First-principles data

Calculations on tetragonal LaPt<sub>3</sub>Sn in I4mm with r2SCAN meta-GGA yield an occupation n_5d per La atom of 2.1, a band center ε_5d − E<sub>F</sub> of occupied La states of -3.03 eV, an occupation n_4f per La atom of 0.2, a band center ε_4f − E<sub>F</sub> of occupied La states of -2.17 eV, an occupation n_5d per Pt atom of 9.0 and a band center ε_5d − E<sub>F</sub> of occupied Pt states of -3.35 eV.
With r2SCAN meta-GGA, we obtain for orthorhombic Ti<sub>4</sub>PtZn<sub>3</sub> in Pmma a mean Bader charge on titanium atoms of 1.13 e, a mean Bader charge on platinum atoms of -2.12 e and a mean Bader charge on zinc atoms of -0.80 e.
With r2SCAN+rVV10, we obtain for triclinic C<sub>4</sub>H<sub>12</sub>Cu<sub>3</sub>N<sub>20</sub> in P-1 a saturation magnetization of 0.088 T.
With r2SCAN meta-GGA, we obtain for orthorhombic BaPd<sub>3</sub>Si in Imma a real part of the relative permittivity at 633 nm of 3.6 and an imaginary part of the dielectric constant at a wavelength of 633 nm of 18.
With r2SCAN meta-GGA, we obtain for tetragonal TmNi4As2 in #136 a lightness in the CIE L*a*b* color space of 75, a colour parameter a* of 3, a b* of 5 and a C* value in CIELAB color space of 6.
With r2SCAN meta-GGA, we obtain for orthorhombic TiW in Cmmm a saturation magnetization of 0.11 T and a spin polarization at the Fermi level of 16 %.
Calculations on tetragonal V<sub>2</sub>Ir<sub>9</sub>Zn in P4/mmm with r2SCAN meta-GGA yield a shear modulus of elasticity of 171 GPa, a modulus of elasticity in tension of 436 GPa, a ν of 0.28, a density of 18.9 g cm⁻³, a hydrostatic bulk modulus of 323 GPa and an A^U of 0.40.
With r2SCAN meta-GGA, we obtain for orthorhombic MgPt<sub>2</sub>RhO<sub>6</sub> in Cmmm a Rh atomic magnetic moment μ(Rh) of 0.23 Bohr magnetons.
Calculations on cubic Ba<sub>2</sub>NF in Fd-3m with r2SCAN meta-GGA yield a compression modulus of 53 GPa.
With r2SCAN meta-GGA, we obtain for tetragonal Ta<sub>2</sub>Nb<sub>5</sub>W in I4/mmm a ΔH<sub>f</sub> of -0.01 eV/atom.
With r2SCAN+rVV10, we obtain for orthorhombic H<sub>2</sub>I<sub>3</sub> in Fdd2 a ΔH<sub>f</sub> of 0.09 eV/atom.
With r2SCAN meta-GGA, we obtain for trigonal Zr<sub>3</sub>Mn<sub>8</sub>Al in P3m1 a Zr-4d N(E<sub>F</sub>) per eV per Zr atom of 0.69, a Mn-3d N(E<sub>F</sub>) per eV per Mn atom of 0.51 and an Al-3p N(E<sub>F</sub>) per eV per Al atom of 0.26.